At the LDA level, a (0001)-oriented surface of Pt3Te8 [#148] (7.2 Å thick) shows a computed energy gap of 0.00 eV.

At the rMS-RPBEl level, a slab cut parallel to the (110) plane of Mn2FeGa (roughly 8 angstroms thick) shows a computed energy gap of 0.00 eV.

According to LDA, the (110) surface of Mn2CoSb [F-43m] (4.2 Å film) has a computed energy gap of 0.00 eV.

At the HISS level, a (11-20)-oriented surface of Ir2CoPt [#160] (6.7 Å thick) shows a computed energy gap of 0.00 eV.

At the HSE12s level, the (110) surface of SrFeO2Cl [C2/m] (10.8 Å film) (remark: not the ground state) shows a computed energy gap of 3.83 eV.

According to HSE12, a (11-20)-oriented surface of Cs2KI3 [#164] (10.5 Å thick) has a computed energy gap of 4.72 eV.

According to HSE06+D3, In7GaSe8 [#160] has a computed energy gap of 1.27 eV.

According to HSE06, a (001) film of WNiSi (about 10 Å thick (on the ordered crystal's own axes), with Co for the outermost W) has a computed energy gap of 0.00 eV.